Simulation summary

DD-PBE0 on HSE06 geometries run on monoclinic ZrO2, La_{Zr}–N_{O} center, charge +3, spin 1/2, on the O site with 3 Zr at a mean 2.09 Å, about C1 symmetry, nucleus: Zr with 7 O at 2.04 to 2.31 Å, 3.08 Å from the atom with the most spin (remark: the isotropic part lacks core polarization) finished: axial ⁹¹Zr hyperfine coupling b (A∥ = a + 2b) = -2.46 MHz
DD-PBE0 on HSE06 geometries run on HfZrO4 (space group Pc), C on O's site next to Ga on Hf's site, polar orthorhombic phase, Hf and Zr in alternate (001) planes, charge 0, spin 1/2, on the O site with 2 Hf and 1 Zr at a mean 2.11 Å, about C1 symmetry, nucleus: Zr with 7 O at 2.08 to 2.24 Å, 3.1 Å from the atom with the most spin (remark: this charge is never the stable one; the isotropic part lacks core polarization) finished: axial ⁹¹Zr hyperfine coupling b (A∥ = a + 2b) = -1.81 MHz
DD-PBE0 on HSE06 geometries run on ZrSiO4 (space group I41/amd), La on Zr's site next to interstitial H, charge +1, spin 1/2, about C1 symmetry, nucleus: Zr with 8 O at 2.06 to 2.30 Å, 2.22 Å from the atom with the most spin (remark: this charge is never the stable one; the isotropic part lacks core polarization) finished: axial ⁹¹Zr hyperfine coupling b (A∥ = a + 2b) = 0.56 MHz